Calculated properties

| crystal | symmetry | case | theory | remark | result |
|---|---|---|---|---|---|
| Sr2Pd4InAs3 | C222 | substitutional Cd impurity at the Pd site (site 1 of 3), 1/12 substitution | r2SCAN+rVV10 | - | N(E) within ~0.4 eV of EF 0.471 states/eV per atom |
| La2Fe2CoPtB4 | C222 | - | BEEF-vdW | doubtful: the average over energy may be far from the value at the Fermi level itself, and can even change the other way | N(E) within ~0.4 eV of EF 0.501 states/eV per atom |
| ZrTi2NbN4 | P4mm | - | optB88-vdW | - | N(E) within ~0.4 eV of EF 0.438 states/eV per atom |
| Ba2SnBiO6 | Fm-3m | substitutional Zr impurity at the Sn site, 1/4 substitution | r2SCAN meta-GGA | - | N(E) within ~0.4 eV of EF 0.147 states/eV per atom |
| Mg3La4Zn | P4/mmm | neutral missing Mg atom (8-fold site), simulation box of 32 atoms | DFT-LDA | - | N(E) within ~0.4 eV of EF 1.053 states/eV per atom |
| Nb3In | Pm-3n | substitutional Al impurity at the In site, 1/8 substitution | DFT (PBEsol) | - | N(E) within ~0.4 eV of EF 1.286 states/eV per atom |
| TiSi2 | C2/c | Nb substituting for Ti, 1 in 10 | DFT (PBEsol) | - | N(E) within ~0.4 eV of EF 0.306 states/eV per atom |
| tetragonal Mo5Si3 | I4/mcm | - | r2SCAN meta-GGA | - | N(E) within ~0.4 eV of EF 0.611 states/eV per atom |
| Nb11PdSe16 | Pm | - | GFN1-xTB (tight binding) | - | N(E) within ~0.4 eV of EF 1.103 states/eV per atom |
| TaNi6In | P4/mmm | neutral missing Ni atom (next to 4 In and 8 Ni), simulation box of 32 atoms | BEEF-vdW | doubtful: the average over energy may be far from the value at the Fermi level itself, and can even change the other way | N(E) within ~0.4 eV of EF 0.435 states/eV per atom |
| ZrTi3V8 | P3m1 | substitutional Ta impurity at the Ti site (next to 1 Ti, 12 V and 3 Zr), 1/9 substitution | r2SCAN+SOC | - | N(E) within ~0.4 eV of EF 1.610 states/eV per atom |
| Y5S7 | C2/m | neutral missing S atom (site 4 of 4), simulation box of 36 atoms | r2SCAN meta-GGA | - | N(E) within ~0.4 eV of EF 0.203 states/eV per atom |
| Mg2IrAl3 | R-3m | neutral H at an interstitial site, simulation box of 24 atoms | rev-vdW-DF2 | - | N(E) within ~0.4 eV of EF 0.338 states/eV per atom |
| MgSnIn4S8 | R3m | Hg substituting for In (6-fold site), 1 in 8 | DFT (PBEsol) | - | N(E) within ~0.4 eV of EF 0.173 states/eV per atom |
| Ge7C | P-43m | neutral C vacancy, 32-atom cell | rSCAN | - | N(E) within ~0.4 eV of EF 0.300 states/eV per atom |
| Sr3RhIn3Sn2 | P31m | - | r2SCAN meta-GGA | doubtful: the average over energy may be far from the value at the Fermi level itself, and can even change the other way | N(E) within ~0.4 eV of EF 0.501 states/eV per atom |
| Zr3Pd4 | R-3 | substitutional Pt impurity at the Pd site (site 2 of 3), 1/16 substitution | r2SCAN-L | - | N(E) within ~0.4 eV of EF 0.784 states/eV per atom |
| Hf4AuZnC2 | P-6m2 | O substituting for C, 1 in 8 | DFT (PBEsol) | - | N(E) within ~0.4 eV of EF 0.571 states/eV per atom |
| Nb2FeB2 | P4/mbm | substitutional Ru impurity at the Fe site, 1/6 substitution | r2SCAN meta-GGA | - | N(E) within ~0.4 eV of EF 0.375 states/eV per atom; spin polarization around the Fermi energy 6.45 %; total spin moment per cell 10.27 μB; maximum atom-resolved spin moment 2.287 μB |
| Au4In2Sb | P21/m | neutral missing Au atom (10-fold site), simulation box of 28 atoms | DFT (PBEsol) | - | N(E) within ~0.4 eV of EF 0.405 states/eV per atom |
| Pt5S4Se3Te3 | P3m1 | neutral Se-on-Pt antisite (site 1 of 5), 45-atom cell | SOGGA | doubtful: the average over energy may be far from the value at the Fermi level itself, and can even change the other way | N(E) within ~0.4 eV of EF 0.296 states/eV per atom |
| TiMoSi | Pnma | - | MS-B86bl | - | N(E) within ~0.4 eV of EF 0.488 states/eV per atom |
| ScMnCo2C | P4/mmm | - | vdW-DF | - | N(E) within ~0.4 eV of EF 0.765 states/eV per atom; spin polarization around the Fermi energy -45.02 %; maximum atom-resolved spin moment 1.220 μB |
| Ti3Nb2C2N3 | I4/mmm | B substituting for N (next to 2 Nb and 4 Ti), 1 in 15 | DFT (PBEsol) | - | N(E) within ~0.4 eV of EF 0.372 states/eV per atom |